DFT results

r2SCAN+rVV10 run on Mn3CoP3 (space group No. 62) finished: formation energy = -0.6 eV per atom
r²SCAN run on LaSmSiO5 (space group No. 14) finished: formation energy = -3.6 eV per atom